DFT results

formula	system	theory	remark	fluorine 1s ionisation energy referred to the adsorbate-free surface's vacuum level after calibration against a single measured line [eV]
(101) surface of α-cristobalite SiO₂ with a single-silanol density of 4.9 nm⁻²	F atom (in a molecule with no bond to the surface; bonded to C; one of 3 alike) of intact adsorbed CF3COOH, θ = 0.61 nm⁻²	r²SCAN ΔSCF on r²SCAN+rVV10 geometries	its lab check passed, but had no case like this	694.18
pristine monoclinic HfO₂(-111)	F atom (in F5W; bonded to W; F-W 1.84 Å) of reacted WF6 (split into F5W (on Hf and O) and F (on Hf)), θ = 0.76 nm⁻²	HSE06 ΔSCF on r²SCAN+rVV10 geometries	its lab check passed, but had no case like this; other products may be lower	690.06